Simulation summary

1. HfZr2Rh3, (001)-oriented film, approximately 15 Å thick, indexed in the unit cell of the ordered structure: PBEsol density of states within about 0.2 eV of the Fermi level 0.557 states/eV per atom
2. MgYAu4Zn2, (11-20)-oriented film, t ≈ 9 Å, outermost Au atoms replaced with Ag: HSE06 density of states within about 0.2 eV of the Fermi level 0.404 states/eV per atom
3. Pd2Cu2Sn(110) surface in C2/m, 10.1 Å slab: mBEEF (remark: doubtful) density of states within about 0.2 eV of the Fermi level 0.405 states/eV per atom
4. MoRu7 in P-6m2, (11-20) surface, 5.4 Å film: HSE06 density of states within about 0.2 eV of the Fermi level 0.917 states/eV per atom
5. InSn(11-20) surface in P-6m2, 19.4 Å slab: HSE12 (remark: doubtful) density of states within about 0.2 eV of the Fermi level 0.482 states/eV per atom
6. Nb2CoAl3(10-10) surface in P6_3/mmc, 4.4 Å slab: PBEsol density of states within about 0.2 eV of the Fermi level 0.845 states/eV per atom, spin polarisation near the Fermi level 6.23 %, largest spin moment on one atom 0.448 μB
7. Ag2Al in C2/c: MGGAC density of states within about 0.2 eV of the Fermi level 0.296 states/eV per atom
8. HfTiMoNi(110) surface in P4mm, 4.5 Å slab: optPBE-vdW (remark: doubtful) density of states within about 0.2 eV of the Fermi level 1.160 states/eV per atom